gaseous IrCp(py) (name: (cyclopentadienyl)(pyridine)iridium) was studied in ωB97M-V//ωB97X-D3(BJ), where its contribution of carbon 2p atomic orbitals to the molecular orbital that loses an electron on vertical ionization equals 55 %, its contribution of iridium 5d atomic orbitals to the molecular orbital that loses an electron on vertical ionization equals 26 %, its contribution of nitrogen 2p atomic orbitals to the molecular orbital that loses an electron on vertical ionization equals 12 % and its r_rms (ionized orbital, vertical ionization) equals 2.1 angstrom.

Within PBEsol + transition-state theory with r2SCAN vibrations, Ru(ads) on the Os2Al3-type Ru2Al3(001) surface (Al termination) (ideal surface with the energetically preferred termination) (remark: the same calculation in r2SCAN missed its lab check on pure metals' adatoms; uses lower magnetic states in which it wasn't relaxed) is found to have a common logarithm of the diffusion coefficient of the individual defect in cm²/s at 300 °C of -15.9, a log10 of the surface mass-transport diffusivity δD (cm³/s) at 100 °C, stoichiometric crystal of -61.2, a log10 of the surface mass-transport diffusivity δD (cm³/s) at 300 °C, stoichiometric crystal of -43.2 and a log10 of the surface mass-transport diffusivity δD (cm³/s) at 400 °C, stoichiometric crystal of -38.2.